1. Zn2Ge3O8 (space group P4332): PBEsol-1/2 PBEsol-1/2 band gap indirectness (E_dir − E_g) 0.00 eV
2. Ag2HgSiTe4 (space group I-42m): PBEsol-1/2 PBEsol-1/2 band gap indirectness (E_dir − E_g) 0.00 eV
3. BaN2Th (space group R-3m): PBEsol-1/2 PBEsol-1/2 band gap indirectness (E_dir − E_g) 0.00 eV
4. Ag2CaS2 (space group P-3m1): PBEsol-1/2 PBEsol-1/2 band gap indirectness (E_dir − E_g) 0.04 eV
5. Ge2LiN3 (space group Cmc2_1): PBEsol-1/2 PBEsol-1/2 band gap indirectness (E_dir − E_g) 0.02 eV
6. alpha-BaZn2As2 (space group Pnma): PBEsol-1/2 PBEsol-1/2 band gap indirectness (E_dir − E_g) 0.00 eV
7. ordered Mg0.8Cd0.2Se (space group P3m1): PBEsol-1/2 PBEsol-1/2 band gap indirectness (E_dir − E_g) 0.00 eV